DFT results

r²SCAN+rVV10 gives one HF molecule in amorphous SiO2 (at one cell's lowest site, centred 2.58 Å from the nearest atom of the undisturbed glass, closest contact H to O 1.67 Å, at rest) (remark: a learned potential made the glass) a QTAIM charge of the molecule of -0.04 e, a guest molecule bond length of 0.950 Å, a max. atomic displ. (host atoms) of 0.08 Å and a host strain energy of 0.05 eV.